DFT results

orthorhombic W₂Si in No. 70 was studied in G0W0 from r2SCAN, where its excited-electron lifetime at 2 eV from one-shot GW equals 7.6 fs, its electron IMFP at 2 eV (G0W0) equals 2.1 nm, its electron IMFP at 5 eV (G0W0) equals 0.7 nm, its G0W0 hole lifetime at 2 eV equals 7.7 fs and its hole λ_inel (2 eV, G₀W₀) equals 2.7 nm.